Calculated properties

OH-terminated amorphous SiO₂ (4.1 OH nm⁻²), tetrakis(dimethylamido)molybdenum adsorbed on a full inhibitor layer of acetic acid (bound by AcOH + OH* → C2H3O2* + H2O; 3.4 per nm²), 1.45 nm² surface unit cell by r²SCAN+rVV10 (remark: not checked against measurements; one patch of a glass that a learned potential made; the slab has a lower form) → molecular adsorption energy (negative if bound) -0.75 eV
amorphous Si₃N₄ with 4.3×10¹⁴ cm⁻² NH₂ and 4.3×10¹⁴ cm⁻² NH, bis(ethylbenzene)molybdenum adsorbed on a full inhibitor layer of butanal (bound by butanal → C4H8O*; 0.9 per nm²), 1.16 nm² surface unit cell by ωB97M-V//r²SCAN+rVV10 (remark: not checked against measurements; crowded by its periodic images; one patch of a glass that a learned potential made; the slab has a lower form) → molecular adsorption energy (negative if bound) -1.31 eV
bare Mo(110) slab, tetrakis(dimethylamido)molybdenum adsorbed, 1.12 nm² surface unit cell by RPBE//r²SCAN+rVV10 (remark: not checked against measurements; the adsorbed molecule has a nearly broken bond) → molecular adsorption energy (negative if bound) -0.33 eV
OH-terminated amorphous TiO₂ (4.1 OH nm⁻²), H2 adsorbed on a full inhibitor layer of trimethoxy(propyl)silane (bound by Si(nPr)(OMe)3 + H* → SiC5H13O2* + CH4O; 2.0 per nm²), 1.46 nm² surface unit cell by ωB97M-V//r²SCAN+rVV10 (remark: r2SCAN+rVV10 missed its lab check on layers' densities and losses; one patch of a glass that a learned potential made) → molecular adsorption energy (negative if bound) -0.14 eV
pristine (100) surface of TiN, bis(cyclopentadienyl)ruthenium adsorbed, 1.16 nm² surface unit cell by r²SCAN+rVV10 (remark: not checked against measurements) → molecular adsorption energy (negative if bound) -0.77 eV
bare amorphous HfO2, HfCl4 adsorbed on a full inhibitor layer of (dimethylamino)trimethylsilane (bound by SiMe3(NMe2) → SiC3H9* + C2H6N*; 0.8 per nm²), 1.19 nm² cell by HSE06-D3(BJ)//r²SCAN+rVV10 (remark: not checked against measurements; one patch of a glass that a learned potential made) → molecular adsorption energy (negative if bound) -3.46 eV
bare W(110) slab, bis(tert-butylimido)bis(dimethylamido)molybdenum adsorbed on a full inhibitor layer of ethanol (bound by EtOH → C2H5O* + ½ H2; 6.7 per nm²), less one molecule per cell,, 1.48 nm² surface unit cell by r²SCAN+rVV10 (remark: not checked against measurements; the reference layer relaxed to a lower form) → molecular adsorption energy (negative if bound) -0.86 eV
OH-terminated amorphous Al₂O₃ (7.2 OH nm⁻²), MoCl5 adsorbed on a full inhibitor layer of acetic acid (bound by AcOH + OH* → C2H3O2* + H2O; 5.4 per nm²), less one molecule per cell,, 1.11 nm² surface unit cell by optB88-vdW//r²SCAN+rVV10 (remark: not checked against measurements; includes a rearrangement of the surface; one patch of a glass that a learned potential made; the reference layer relaxed to a lower form; the slab has a lower form) → molecular adsorption energy (negative if bound) -1.31 eV
bare Ru(0001), HfCl4 adsorbed, 1.01 nm² cell by rev-vdW-DF2//r²SCAN+rVV10 (remark: this method missed its lab check on desorption) → molecular adsorption energy (negative if bound) -2.40 eV
hydroxylated m-ZrO₂(-111) slab carrying 4.5 bridging OH per nm², tricarbonyl(trimethylenemethane)ruthenium adsorbed on a full inhibitor layer of butylphosphonic acid (bound by BuPO3H2 + OH* → PC4H10O3* + H2O; 4.5 per nm²), less one molecule per cell,, 1.33 nm² surface unit cell by r²SCAN+rVV10 (remark: not checked against measurements; the reference layer relaxed to a lower form) → molecular adsorption energy (negative if bound) -0.59 eV